Computed values

| Compound | Space group | Theory | Result |
|---|---|---|---|
| Pt₃IrSc₂Ge₄ | #115 | r2SCAN | single-crystal elastic constant C11 198 GPa; single-crystal elastic constant C12 134 GPa; single-crystal elastic constant C13 131 GPa; single-crystal elastic constant C33 253 GPa; single-crystal elastic constant C44 29.0 GPa; single-crystal elastic constant C66 86.6 GPa |
| Cu₃Pd₂La₂ | #12 | r2SCAN | single-crystal elastic constant C46 4.6 GPa |
| Cu₂RhSr | #166 | r2SCAN | single-crystal elastic constant C11 182 GPa; single-crystal elastic constant C12 81.1 GPa; single-crystal elastic constant C13 21.4 GPa; single-crystal elastic constant C33 106 GPa; single-crystal elastic constant C44 12.3 GPa; single-crystal elastic constant C14 9.7 GPa |
| Pd₆ZrMg | #123 | r2SCAN | single-crystal elastic constant C11 259 GPa; single-crystal elastic constant C12 80.3 GPa; single-crystal elastic constant C13 142 GPa; single-crystal elastic constant C33 205 GPa; single-crystal elastic constant C44 91.9 GPa; single-crystal elastic constant C66 29.9 GPa |
| HfZr2Si2 | P4/mbm | r2SCAN | single-crystal elastic constant C11 295 GPa; single-crystal elastic constant C12 62.6 GPa; single-crystal elastic constant C13 91.2 GPa; single-crystal elastic constant C33 206 GPa; single-crystal elastic constant C44 118 GPa; single-crystal elastic constant C66 92.3 GPa |
| C₁₆H₂₀NiO₁₀ | #2 | r²SCAN+rVV10 | single-crystal elastic constant C24 2.2 GPa; single-crystal elastic constant C25 0.3 GPa; single-crystal elastic constant C26 -6.9 GPa; single-crystal elastic constant C34 0.7 GPa; single-crystal elastic constant C35 30.7 GPa; single-crystal elastic constant C36 -1.6 GPa |
| CuPdNi₄ | #12 | r2SCAN | single-crystal elastic constant C11 284 GPa; single-crystal elastic constant C12 170 GPa; single-crystal elastic constant C13 123 GPa; single-crystal elastic constant C22 257 GPa; single-crystal elastic constant C23 168 GPa; single-crystal elastic constant C33 296 GPa |
| tetragonal zircon bismuth vanadium tetraoxide | - | r2SCAN | single-crystal elastic constant C11 206 GPa; single-crystal elastic constant C12 46.4 GPa; single-crystal elastic constant C13 91.3 GPa; single-crystal elastic constant C33 288 GPa; single-crystal elastic constant C44 37.9 GPa; single-crystal elastic constant C66 9.6 GPa |
| MgAl11 | P6/mmm | r2SCAN | single-crystal elastic constant C11 136 GPa; single-crystal elastic constant C12 67.2 GPa; single-crystal elastic constant C13 45.9 GPa; single-crystal elastic constant C33 128 GPa; single-crystal elastic constant C44 15.0 GPa |
| ZrCu2Al2 | P4/nmm | r2SCAN | single-crystal elastic constant C11 185 GPa; single-crystal elastic constant C12 83.5 GPa; single-crystal elastic constant C13 113 GPa; single-crystal elastic constant C33 162 GPa; single-crystal elastic constant C44 60.8 GPa; single-crystal elastic constant C66 74.2 GPa |
| Ga₃Co₄V | #139 | r2SCAN | single-crystal elastic constant C11 335 GPa; single-crystal elastic constant C12 79.7 GPa; single-crystal elastic constant C13 151 GPa; single-crystal elastic constant C33 250 GPa; single-crystal elastic constant C44 119 GPa; single-crystal elastic constant C66 65.2 GPa |
| FeTaB | #189 | r2SCAN | single-crystal elastic constant C11 481 GPa; single-crystal elastic constant C12 117 GPa; single-crystal elastic constant C13 179 GPa; single-crystal elastic constant C33 466 GPa; single-crystal elastic constant C44 225 GPa |
| SnAl₃Ga₂Sr₅ | #187 | r2SCAN | single-crystal elastic constant C11 75.5 GPa; single-crystal elastic constant C12 24.3 GPa; single-crystal elastic constant C13 20.9 GPa; single-crystal elastic constant C33 78.5 GPa; single-crystal elastic constant C44 26.8 GPa |
| CoCrV4O12 | P1 | r²SCAN+U | single-crystal elastic constant C44 30.4 GPa; single-crystal elastic constant C55 35.6 GPa; single-crystal elastic constant C66 33.3 GPa; single-crystal elastic constant C14 -0.8 GPa; single-crystal elastic constant C15 0.6 GPa; single-crystal elastic constant C16 5.7 GPa |
| Y2MnF8 | C2/m | r²SCAN+U | single-crystal elastic constant C44 72.7 GPa; single-crystal elastic constant C55 52.0 GPa; single-crystal elastic constant C66 57.7 GPa; single-crystal elastic constant C15 -26.4 GPa; single-crystal elastic constant C25 6.7 GPa; single-crystal elastic constant C35 0.2 GPa |
| Ca₄EuO(BO₃)₃ (europium calcium oxoborate) | #8 | r2SCAN | single-crystal elastic constant C44 29.7 GPa; single-crystal elastic constant C55 43.5 GPa; single-crystal elastic constant C66 48.8 GPa; single-crystal elastic constant C15 -0.1 GPa; single-crystal elastic constant C25 -1.5 GPa; single-crystal elastic constant C35 3.2 GPa |